{"formula": "Ru_2 on H-terminated Ge(100)-(2×1), one H per dimer atom", "case": "putative ground state, reactive adsorption included", "xc": "rev-vdW-DF2", "remark": "the same calculation in r2SCAN+rVV10 missed its lab check; an atom lies within the surface; it reacts with the surface, and a lower structure may well be missing", "island binding energy per atom with respect to well-separated adatoms (> 0 if bound) [eV]": -0.02}